Crystal & Space group & Functional & Remark & net spin moment [μB/atom] \\
\hline
CaTi3O7 & Pnma & r²SCAN & - & 0.00 \\
ordered ZnSe$_{0.5}$S$_{0.5}$ & P3m1, no. 156 & r²SCAN+rVV10 & - & 0.00 \\
Fe$_{8}$Co$_{2}$Ga & C2/m, no. 12 & r²SCAN & - & 2.27 \\
Al$_{7}$HfTa$_{16}$O$_{48}$ & Fmmm, no. 69 & r²SCAN & - & 0.01 \\
TbNiGe$_{2}$ & Cmcm, no. 63 & PBEsol & 4f moments left out & 0.00 \\
ordered CaHf$_{0.125}$Ti$_{1.875}$O$_{5}$ & Cm, no. 8 & r²SCANh & - & 0.00 \\
PbF2 & Fm-3m & r²SCAN+rVV10 & - & 0.00 \\
Ag$_{2}$CuPO$_{4}$ & P1, no. 1 & PBE0 & - & 0.00 \\